{"formula": "MgCuZn", "sg": "#74", "case": "-0.8% biaxial strain parallel to (001)", "xc": "GGA-PBEsol", "calculated E_gap [eV]": 0.00}